Simulation summary

crystal & symmetry & system & functional & remark & electron affinity χ [eV] \\
\hline
trigonal antimony triiodide & - & 2D sheet, 2 layers & PBEsol+D3 & - & 4.01 \\
(11-20)-oriented ordered Ga0.5Al0.5As surface & P3m1, no. 156 & 6.0 Å film & HSE06@PBE & - & 4.31 \\
(11-20)-oriented ordered Mg0.5Zn0.5O surface & R3m, no. 160 & 9.8 Å film & PBE & - & 3.71 \\
(11-20)-oriented Mg3SSeTe surface & P3m1, no. 156 & 8.6 Å film & r2SCAN & - & 3.11 \\
(001)-oriented ordered Sn0.5Ge0.5 surface & Pmma, no. 51 & 6.3 Å film, hydrogen-capped & PBE & - & 4.38 \\
SnPtSe2S2 & - & 2D sheet & r2SCAN & - & 4.80 \\
(110)-oriented ordered RbCl0.5I0.5 surface & P4/mmm, no. 123 & 14.6 Å film & HSE06@PBE & - & 1.42 \\
PbBi2Te4 & - & 2D sheet & r2SCAN & - & 4.32 \\
BN & - & Ge substituting for B in a sheet, 1 in 16 & r2SCAN & doubtful & 3.88 \\
rhombohedral bismuth(III) selenide & R-3m, no. 166 & 2D sheet, 3 layers & HSE06@PBE & - & 4.98 \\
MgNiF4 & Cmmm & (100) surface, 6.6 Å film & PBEsol & - & 6.63 \\
ordered Sn0.5Ge0.5Se & - & 2D sheet & RPBE & doubtful & 3.18 \\
ordered HfS0.5Se1.5 & C2/m, no. 12 & 2D sheet, 2 layers & r2SCAN & - & 5.09 \\
BiSbS3 & Cm, no. 8 & 2D sheet, 1 layer & r2SCAN & doubtful & 4.96 \\
InAl3As4 & Cm & (010) surface, 10.2 Å film & HSE06@PBE & - & 4.17 \\
(100)-oriented Pb2SnSe2Te surface & Imm2, no. 44 & 8.7 Å film & vdW-DF-cx & - & 4.00 \\
ZnSnAs2 (zinc tin arsenide) & P3m1, no. 156 & (11-20) surface, 4.2 Å film & HSEsol & - & 3.92 \\
(001)-oriented rocksalt potassium fluoride surface & - & 15.9 Å film & SCAN & - & 0.33 \\
PbS (lead(II) sulfide) & - & 2D sheet & optB88-vdW & - & 2.81 \\
(10-10)-oriented ScInAl2O6 surface & P-3m1, no. 164 & 8.4 Å film & PBEsol & - & 3.91 \\
ordered Hf0.5Zr0.5O2 & - & slab model of the (010) surface, about 10 Å thick (on the ordered crystal's own axes), with Se for the outermost O & PBE & - & 4.52 \\
(11-20)-oriented ordered In0.5Ga0.5P0.5Sb0.5 surface & P3m1, no. 156 & 4.2 Å film & PBE & - & 3.83 \\
ordered W0.5Mo0.5O3 & Pm, no. 6 & 2D sheet, 2 layers & r2SCAN & doubtful & 6.99 \\
(100)-oriented InAl2Sb3 surface & Imm2, no. 44 & 4.4 Å film & PBEsol & - & 3.74 \\